Simulation summary

PdTl2Br4 [P4/mmm, #123], (1 0 0) face by r2SCAN+rVV10 -> ionization energy 5.17 eV
GaY3O6 [Cmc21, #36], (1 1 0) face by r²SCAN -> ionization energy 5.60 eV
CuC6O4N6H4 [P21/c, #14], (0 1 0) face by r2SCAN+rVV10 -> ionization energy 6.50 eV
NaBa4B10O18ClF2 [P21/c], (10-2) surface by r²SCAN -> ionization energy 5.65 eV
Ag2SiO3 [P212121, #19], (0 1 1) face by r²SCAN -> ionization energy 5.50 eV
BiAsO4 [I41/a], (101) surface by r²SCAN -> ionization energy 6.61 eV
trigonal GeSb2Te4, (0001) face by r2SCAN+U+rVV10 -> ionization energy 5.05 eV
IrAsTe [P213, #198], (1 0 0) face by r2SCAN+rVV10 -> ionization energy 5.08 eV
NaH [Fm-3m], (100) surface by r²SCAN -> ionization energy 4.41 eV
FeSrNaF6 [P212121, #19], (1 2 0) face by PBEsol -> ionization energy 6.29 eV
M'-LuTaO4 [P2/c], (010) surface by r2SCAN+U -> ionization energy 7.98 eV
AuInSe2 [I-42m], (001) surface by r2SCAN+rVV10 -> ionization energy 6.22 eV
NpBi6O12 [R-3, #148], (11-20) face by r²SCAN -> ionization energy 5.00 eV
TiSnO4 [Pmn21], (010) surface by r²SCAN -> ionization energy 7.90 eV
TbBr [R-3m, #166], (0001) face by r2SCAN+rVV10 (remark: 4f levels left out) -> ionization energy 4.72 eV
Ba6Al2O10 [I4/m, #87], (1 0 1) face by r²SCAN -> ionization energy 3.90 eV